At the rev-vdW-DF2 level, the reaction (CH3)2NNH2* → N(CH3)2* + NH2* on Ru(0001) precovered with 1.3 PhEt per nm² (1.59 nm² cell, PhEt: ethylbenzene) shows a length of the breaking N-N bond at the TS of 1.88 Å, an imaginary frequency of the transition state (magnitude, rigid slab) of 380 cm⁻¹, a Bader charge on the adsorbate in the transition state (net) of -0.15 e and a ΔE_ZPE‡ for the forward reaction of -0.10 eV.